* wurtzite GaN (P63mc), interstitial Ti, charge +1, spin 3/2, about C3v symmetry, nucleus: Ga with 4 N at 1.92 to 1.95 Å, 4.08 Å from the atom with the most spin, mean of 3 alike: HSE06 (remark: the ground state is unsure; the isotropic part lacks core polarization) isotropic hyperfine parameter a(⁶⁹Ga) -8.40 MHz, Ga-69 dipolar hyperfine constant A<sub>dip</sub> (A∥ = A<sub>iso</sub> + 2A_dip) -0.59 MHz